Q: What does G₀W₀@r2SCAN (with r2SCAN's spin-orbit coupling added) give for GaAl3N4 in #31?
A: The computed smallest direct gap from G0W0 with spin-orbit coupling is 5.59 eV and the smallest vertical gap minus band gap by single-shot GW including spin-orbit effects is 0.00 eV.

Q: What does G₀W₀@r2SCAN (with r2SCAN's spin-orbit coupling added) give for ScPSe4 in #4?
A: The computed smallest direct gap from G0W0 with spin-orbit coupling is 2.64 eV and the smallest vertical gap minus band gap by single-shot GW including spin-orbit effects is 0.04 eV.

Q: What does G₀W₀@r2SCAN (with r2SCAN's spin-orbit coupling added) give for Sr2OI2 in #72?
A: The computed smallest direct gap from G0W0 with spin-orbit coupling is 5.07 eV and the smallest vertical gap minus band gap by single-shot GW including spin-orbit effects is 0.00 eV.

Task: estimate the G₀W₀@r2SCAN (with r2SCAN's spin-orbit coupling added) result for thortveitite-type In2Ge2O7 in C2/m.
Answer: computed smallest direct gap from G0W0 with spin-orbit coupling 4.81 eV and smallest vertical gap minus band gap by single-shot GW including spin-orbit effects 0.00 eV

Task: estimate the G₀W₀@r2SCAN (with r2SCAN's spin-orbit coupling added) result for MgBeSe2 in #115.
Answer: computed smallest direct gap from G0W0 with spin-orbit coupling 4.45 eV and smallest vertical gap minus band gap by single-shot GW including spin-orbit effects 0.00 eV

Task: estimate the G₀W₀@r2SCAN result for B2P2O7F2 in #147.
Answer: computed smallest direct gap from G0W0 with spin-orbit coupling 10.74 eV and smallest vertical gap minus band gap by single-shot GW including spin-orbit effects 0.13 eV

Q: What does G₀W₀@r2SCAN give for BN in #44?
A: The computed smallest direct gap from G0W0 with spin-orbit coupling is 4.02 eV and the smallest vertical gap minus band gap by single-shot GW including spin-orbit effects is 0.01 eV.

Q: What does G₀W₀@r2SCAN (with r2SCAN's spin-orbit coupling added) give for HfTiO4 in #15?
A: The computed smallest direct gap from G0W0 with spin-orbit coupling is 5.24 eV and the smallest vertical gap minus band gap by single-shot GW including spin-orbit effects is 0.10 eV.

Task: estimate the G₀W₀@r2SCAN (with r2SCAN's spin-orbit coupling added) result for In4Te7Se3 in P2/m.
Answer: computed smallest direct gap from G0W0 with spin-orbit coupling 1.41 eV and smallest vertical gap minus band gap by single-shot GW including spin-orbit effects 0.21 eV

Task: estimate the G₀W₀@r2SCAN (with r2SCAN's spin-orbit coupling added) result for GaN in P42/mnm.
Answer: computed smallest direct gap from G0W0 with spin-orbit coupling 3.48 eV and smallest vertical gap minus band gap by single-shot GW including spin-orbit effects 0.00 eV

Task: estimate the G₀W₀@r2SCAN (with r2SCAN's spin-orbit coupling added) result for ScGaAl2O6 in Pna21.
Answer: computed smallest direct gap from G0W0 with spin-orbit coupling 7.01 eV and smallest vertical gap minus band gap by single-shot GW including spin-orbit effects 0.02 eV

Q: What does G₀W₀@r2SCAN (with r2SCAN's spin-orbit coupling added) give for Ga3AlN4 in #186?
A: The computed smallest direct gap from G0W0 with spin-orbit coupling is 4.16 eV and the smallest vertical gap minus band gap by single-shot GW including spin-orbit effects is 0.00 eV.

Task: estimate the G₀W₀@r2SCAN result for V2O5 in #59.
Answer: computed smallest direct gap from G0W0 with spin-orbit coupling 4.32 eV and smallest vertical gap minus band gap by single-shot GW including spin-orbit effects 0.36 eV

Task: estimate the G₀W₀@r2SCAN (with r2SCAN's spin-orbit coupling added) result for MgZn4Be3Te8 in #81.
Answer: computed smallest direct gap from G0W0 with spin-orbit coupling 3.06 eV and smallest vertical gap minus band gap by single-shot GW including spin-orbit effects 0.00 eV

Q: What does G₀W₀@r2SCAN give for KBC5 in #187?
A: The computed smallest direct gap from G0W0 with spin-orbit coupling is 0.92 eV and the smallest vertical gap minus band gap by single-shot GW including spin-orbit effects is 0.07 eV.

Q: What does G₀W₀@r2SCAN (with r2SCAN's spin-orbit coupling added) give for Ba2HfO4 in #139?
A: The computed smallest direct gap from G0W0 with spin-orbit coupling is 5.48 eV and the smallest vertical gap minus band gap by single-shot GW including spin-orbit effects is 0.16 eV.

Q: What does G₀W₀@r2SCAN (with r2SCAN's spin-orbit coupling added) give for Ba2WO4(O2) in P21/c?
A: The computed smallest direct gap from G0W0 with spin-orbit coupling is 5.05 eV and the smallest vertical gap minus band gap by single-shot GW including spin-orbit effects is 0.00 eV.

Q: What does G₀W₀@r2SCAN (with r2SCAN's spin-orbit coupling added) give for SiTe2 in #72?
A: The computed smallest direct gap from G0W0 with spin-orbit coupling is 1.68 eV and the smallest vertical gap minus band gap by single-shot GW including spin-orbit effects is 0.07 eV.

Q: What does G₀W₀@r2SCAN (with r2SCAN's spin-orbit coupling added) give for alpha-LiFeO2-type LiInO2?
A: The computed smallest direct gap from G0W0 with spin-orbit coupling is 4.57 eV and the smallest vertical gap minus band gap by single-shot GW including spin-orbit effects is 0.64 eV.

Q: What does G₀W₀@r2SCAN (with r2SCAN's spin-orbit coupling added) give for Pb2GeTa4O13 in #1?
A: The computed smallest direct gap from G0W0 with spin-orbit coupling is 4.02 eV and the smallest vertical gap minus band gap by single-shot GW including spin-orbit effects is 0.04 eV.

Task: estimate the G₀W₀@r2SCAN (with r2SCAN's spin-orbit coupling added) result for MgCdO2 in #166.
Answer: computed smallest direct gap from G0W0 with spin-orbit coupling 3.95 eV and smallest vertical gap minus band gap by single-shot GW including spin-orbit effects 0.55 eV

Task: estimate the G₀W₀@r2SCAN (with r2SCAN's spin-orbit coupling added) result for MgZnO2 in #187.
Answer: computed smallest direct gap from G0W0 with spin-orbit coupling 4.44 eV and smallest vertical gap minus band gap by single-shot GW including spin-orbit effects 0.77 eV

Q: What does G₀W₀@r2SCAN (with r2SCAN's spin-orbit coupling added) give for LiNbO2 in #194?
A: The computed smallest direct gap from G0W0 with spin-orbit coupling is 2.39 eV and the smallest vertical gap minus band gap by single-shot GW including spin-orbit effects is 0.00 eV.

Q: What does G₀W₀@r2SCAN (with r2SCAN's spin-orbit coupling added) give for ScBeAsS in #156?
A: The computed smallest direct gap from G0W0 with spin-orbit coupling is 2.37 eV and the smallest vertical gap minus band gap by single-shot GW including spin-orbit effects is 1.05 eV.

Q: What does G₀W₀@r2SCAN (with r2SCAN's spin-orbit coupling added) give for MoOF4 in #79?
A: The computed smallest direct gap from G0W0 with spin-orbit coupling is 7.33 eV and the smallest vertical gap minus band gap by single-shot GW including spin-orbit effects is 0.08 eV.

Q: What does G₀W₀@r2SCAN (with r2SCAN's spin-orbit coupling added) give for AlGeO3 in #14?
A: The computed smallest direct gap from G0W0 with spin-orbit coupling is 7.36 eV and the smallest vertical gap minus band gap by single-shot GW including spin-orbit effects is 0.00 eV.

Task: estimate the G₀W₀@r2SCAN (with r2SCAN's spin-orbit coupling added) result for Na4SnGeBr2Cl6 in #6.
Answer: computed smallest direct gap from G0W0 with spin-orbit coupling 4.92 eV and smallest vertical gap minus band gap by single-shot GW including spin-orbit effects 0.29 eV

Q: What does G₀W₀@r2SCAN (with r2SCAN's spin-orbit coupling added) give for ZnSiAs2 in P-42c?
A: The computed smallest direct gap from G0W0 with spin-orbit coupling is 1.42 eV and the smallest vertical gap minus band gap by single-shot GW including spin-orbit effects is 0.38 eV.

Task: estimate the G₀W₀@r2SCAN (with r2SCAN's spin-orbit coupling added) result for MgCdTe2 in #160.
Answer: computed smallest direct gap from G0W0 with spin-orbit coupling 2.40 eV and smallest vertical gap minus band gap by single-shot GW including spin-orbit effects 0.00 eV

Q: What does G₀W₀@r2SCAN (with r2SCAN's spin-orbit coupling added) give for Li2GeS3 in #36?
A: The computed smallest direct gap from G0W0 with spin-orbit coupling is 4.54 eV and the smallest vertical gap minus band gap by single-shot GW including spin-orbit effects is 0.25 eV.

Q: What does G₀W₀@r2SCAN give for Ca2OCl2 in #72?
A: The computed smallest direct gap from G0W0 with spin-orbit coupling is 6.67 eV and the smallest vertical gap minus band gap by single-shot GW including spin-orbit effects is 0.02 eV.

Task: estimate the G₀W₀@r2SCAN (with r2SCAN's spin-orbit coupling added) result for Mg2GaSbTe2 in P3m1.
Answer: computed smallest direct gap from G0W0 with spin-orbit coupling 1.09 eV and smallest vertical gap minus band gap by single-shot GW including spin-orbit effects 0.00 eV